DFT results

PBEsol line-up and work functions (HSE06 valence edge cancels) predicts that the Al/GaP(110) interface with an interlayer of 1 atomic layers of Si has a pinning slope S of 0.097.
PBEsol line-up and work functions (HSE06 valence edge cancels) predicts that Ti/AlP(3 ML)/GaP(110) has a pinning slope S of 0.13.